Computed values

r2SCAN+rVV10 predicts that a Pb atom occupying a Bi lattice site in BiTeO3I (P21/c) (1 in every 4 substituted) has a computed largest Eg near the Fermi energy of 2.452 eV and a computed HOMO-LUMO gap of 0.000 eV. DFT (r2SCAN) gives Rh4CoAl5 (P4/mmm) a total magnetic moment per atom of 0.05 Bohr magnetons per atom. HISS predicts that TiNbGe (P4/nmm) has a DOS near EF (about ±0.2 eV) of 0.446 states/eV per atom. PBEsol+D3(BJ) gives an atomically thin sheet of Sb4S2SeTe3 (Cm) (2-layer slab) (remark: doubtful) an ionization potential of 5.98 eV. hybrid DFT (HSE06) predicts that K2LiGaAs2 (110) (Cmce) (14.4 Å thick film) has an E_vac − E_CBM of 2.17 eV. DFT (r2SCAN) gives LaPtO4 (P-1) a mean atomic volume of 14.4 Å^3/atom. DFT-PBEsol gives ZrIrNiAl (F-43m) a lowest ω_opt(Γ) (< 0 if imaginary) of 111.6 cm-1. DFT (LDA) predicts that SnPo (110) (F-43m) (5.1 Å thick film) has an E_surf of 0.17 J/m². DFT (r2SCAN) predicts that a Ga atom occupying a Sn lattice site in SnGe2Si9 (Cm) (1 in every 4 substituted) has a computed largest Eg near the Fermi energy of 0.398 eV and a computed HOMO-LUMO gap of 0.000 eV. vdW-DF2 gives cadmium(II) oxide (P63/m) (remark: doubtful: the gap is so narrow that the bands may be crossed or inverted) a computed bandgap of 0.05 eV. Measurements on CdO (Fm-3m) find an optical gap of 2.5 eV (direct). hybrid DFT (HSE06) gives K3NbSe2Te2 (Fmm2) a computed largest Eg near the Fermi energy of 1.960 eV and a computed HOMO-LUMO gap of 1.960 eV. DFT-PBEsol predicts that a N atom occupying an O lattice site in Rb2IrO2F4 (C2/m) (1 in every 8 substituted) has an energy of substitution of 2.70 eV.